Simulation summary

With r²SCAN, we obtain for neutral Se(Tl) in Ni₂TlSe₂ [No. 139] (25-atom supercell) an average DOS within approximately ±0.4 eV of the Fermi level of 0.880 states/eV per atom. Calculations on Si(Se) (next to 2 Cu and 2 Ge) in orthorhombic Cu₂GeSe₃ (on 1 of 15 sublattice sites) with PBEsol+D3(BJ) yield an average DOS within approximately ±0.4 eV of the Fermi level of 0.288 states/eV per atom. With HISS, we obtain for La₃Cu [No. 62] an average DOS within approximately ±0.4 eV of the Fermi level of 0.937 states/eV per atom, a shear modulus (VRH average) of 12.97 GPa, a VRH-averaged elastic modulus E of 34.39 GPa and a ν_VRH of 0.326. Calculations on Sn substituting for Al (site 1 of 3) in Cu4ZnAl3 [Pmma] (1 in 12) with r2SCAN+SOC yield an average DOS within approximately ±0.4 eV of the Fermi level of 0.205 states/eV per atom. With HSE, we obtain for In substituting for Ge in Co2Ge [P4/nmm] (1 in 8) an average DOS within approximately ±0.4 eV of the Fermi level of 0.277 states/eV per atom, a spin polarization near EF of 11.45 %, a net spin magnetic moment per cell of 28.58 μB and a highest spin magnetic moment among all atomic sites of 2.098 μB. With r2SCAN+SOC, we obtain for CsAgF₃ [No. 65] an average DOS within approximately ±0.4 eV of the Fermi level of 0.270 states/eV per atom. Calculations on Au substituting for Ni (site 7 of 7) in IrNi7GeSi7 [Pm] (1 in 14) with r2SCAN+rVV10 yield an average DOS within approximately ±0.4 eV of the Fermi level of 0.265 states/eV per atom. Calculations on Ag(Au) (6-fold site) in Au₇CuIn₂Sb₂ [No. 69] (on 1 of 14 sublattice sites) with AM05 yield an average DOS within approximately ±0.4 eV of the Fermi level of 0.380 states/eV per atom. With HSE, we obtain for Pd₈PtTe₆ [No. 1] (far configuration) an average DOS within approximately ±0.4 eV of the Fermi level of 0.436 states/eV per atom. With GGA-PBEsol, we obtain for Pb substituting for Sb (site 3 of 3) in Pt2SnSb3 [Pm] (8.33% Pb) an average DOS within approximately ±0.4 eV of the Fermi level of 0.294 states/eV per atom. Calculations on a neutral vanadium-on-Nb antisite defect in Nb₂VW [No. 123] (32-atom supercell) with GGA-PBEsol (remark: not the ground state; doubtful) yield an average DOS within approximately ±0.4 eV of the Fermi level of 1.213 states/eV per atom. With r²SCAN, we obtain for Si(Ge) (4-fold site) in Ca₂Ir₄CuGe₃ [No. 21] (on 1 of 9 sublattice sites) an average DOS within approximately ±0.4 eV of the Fermi level of 0.365 states/eV per atom. Calculations on Au₅Cu₂Ni₂ [No. 44] with OFR2 yield an average DOS within approximately ±0.4 eV of the Fermi level of 0.711 states/eV per atom. Calculations on Ni(Ge) in A15 Mo₃Ge (with 25% nickel) with LDA yield an average DOS within approximately ±0.4 eV of the Fermi level of 0.595 states/eV per atom. Calculations on Zn substituting for Al in CaAu2Al [Pnma] (1 in 8) with r²SCAN yield an average DOS within approximately ±0.4 eV of the Fermi level of 0.326 states/eV per atom. Calculations on D022 VAl₃ with LDA yield an average DOS within approximately ±0.4 eV of the Fermi level of 0.307 states/eV per atom. Calculations on neutral Rh(Pd) in RhPdO₂ delafossite (28-atom supercell) with HSE12s yield an average DOS within approximately ±0.4 eV of the Fermi level of 0.087 states/eV per atom. Calculations on neutral V(Sc) in ScNi₂Au [No. 123] (32-atom supercell) with r2SCAN+rVV10 yield an average DOS within approximately ±0.4 eV of the Fermi level of 0.682 states/eV per atom. With GGA-PBEsol, we obtain for neutral V(La) in La₂Au₂Al [No. 127] (30-atom supercell) an average DOS within approximately ±0.4 eV of the Fermi level of 0.744 states/eV per atom. Calculations on neutral Ti(Ru) in Ti₂Ru [No. 63] (36-atom supercell) with HISS yield an average DOS within approximately ±0.4 eV of the Fermi level of 0.486 states/eV per atom. With vdW-DF2, we obtain for a two-dimensional crystal of Hf₂VS₄Te₂ an average DOS within approximately ±0.4 eV of the Fermi level of 0.415 states/eV per atom, a spin polarization near EF of 73.32 % and a highest spin magnetic moment among all atomic sites of 1.667 μB. With r2SCAN+rVV10, we obtain for Cr(Mo) (next to 6 Mo, 4 Nb and 4 Ti) in Ti₂NbMo₃ [No. 5] (on 1 of 12 sublattice sites) an average DOS within approximately ±0.4 eV of the Fermi level of 0.896 states/eV per atom. With HSE, we obtain for Fe(Pt) (next to 8 Co, 2 Nb and 2 Ti) in Ti₂NbCo₆Pt₃ [No. 6] (on 1 of 6 sublattice sites) an average DOS within approximately ±0.4 eV of the Fermi level of 0.276 states/eV per atom, a spin polarization near EF of -11.13 %, a net spin magnetic moment per cell of 11.45 μB and a highest spin magnetic moment among all atomic sites of 2.697 μB. With r²SCAN, we obtain for CaMgAg₄ [No. 216] an average DOS within approximately ±0.4 eV of the Fermi level of 0.450 states/eV per atom.